{"formula": "GaCsOF2", "sg": "No. 57", "xc": "hybrid DFT (HSE06)", "theoretical E_g^dir [eV]": 5.49, "theoretical electronic band gap E_g with SOC included [eV]": 5.49, "ρ [g/cm^3]": 4.15, "energy relative to the most stable decomposition products [meV per atom]": 60}
{"formula": "phosphorus pentoxide", "sg": "No. 43", "case": "temperature: 300, grain: 20", "xc": "Boltzmann equation in PET-MAD, on a structure that the potential relaxed and DFT didn't", "direction-averaged lattice thermal conductivity at room temperature from the phonon BTE with a machine-learning interatomic potential [W/m·K]": 2.68, "lattice contribution to the thermal conductivity at room temperature, maximum over all directions (Boltzmann transport, machine-learnt potential) [W/m·K]": 3.33, "lattice thermal conductivity along the least conductive direction at room temperature (BTE, machine-learned potential) [W/m·K]": 1.75, "max-to-min anisotropy ratio of the phonon thermal conductivity at room temperature from BTE calculations with a machine-learned force field": 1.90, "mean lattice contribution to the thermal conductivity at room temperature with all elements monoisotopic (Boltzmann equation, machine-learnt potential) [W/m·K]": 2.68, "average phonon linewidth-to-frequency ratio at room temperature from the Boltzmann transport equation with a machine-learned interatomic potential [%]": 2.90}
{"formula": "RhO2", "sg": "Pbcn", "xc": "r2SCAN+rVV10", "magnetic moment [μB/atom]": 0.33}
{"formula": "B2AsP", "sg": "No. 115", "xc": "r2SCAN+rVV10", "ρ [g/cm^3]": 4.21, "energy relative to the most stable decomposition products [meV per atom]": 21, "cohesive energy [eV atom⁻¹]": 5.09}
{"formula": "Ga3In2YO9", "sg": "No. 185", "xc": "hybrid DFT (HSE06)", "theoretical E_gap [eV]": 3.73}
{"formula": "Zn2HgTe3", "sg": "No. 9", "xc": "HSE06, with r2SCAN's spin-orbit correction", "theoretical energy gap of the photodiode's absorbing layer [eV]": 1.07}
{"formula": "BiS", "sg": "P-3m1", "xc": "vdW-DF-cx", "average volume per atom [Å³/atom]": 26.8}
{"formula": "BiInSnGeTe6", "sg": "R3", "case": "temperature: 900, bands: hse06, carriers: electrons, doping: 19", "xc": "r2SCAN's bands fitted to HSE06's (with spin-orbit coupling)", "energy gap E_g of the band structure used, at the HSE06+SOC level [eV]": 0.95}
{"formula": "WTiLaCaO6", "sg": "No. 7", "xc": "r2SCAN+U with independent particles and r2SCAN+U's gap", "spread in the absorption edge across light polarizations [eV]": 0.07, "IPA optical dielectric constant": 6.57, "linear absorption coefficient at a wavelength of 589 nm [per μm]": 54.64, "photovoltaic efficiency limit for an absorber thickness of 30 nm [%]": 11.4}
{"formula": "GaAgTeS", "sg": "No. 24", "xc": "hybrid DFT (HSE06)", "theoretical E_g^dir [eV]": 1.57}
{"formula": "AlCdSiAs3", "sg": "No. 20", "case": "start: r²SCAN", "xc": "G₀W₀@r2SCAN", "minimum direct G0W0 band gap (r2SCAN starting point) [eV]": 2.20, "ΔE_g (direct minus fundamental, G0W0 from r²SCAN) [eV]": 0.07}
{"formula": "Ag2TeO3", "sg": "P21/c", "xc": "DFT (r2SCAN)", "high-frequency relative permittivity": 5.26, "frequency of the lowest Γ-point optical mode [cm⁻¹]": 21, "highest zone-centre phonon wavenumber with the longitudinal-optical (LO) correction [cm⁻¹]": 707}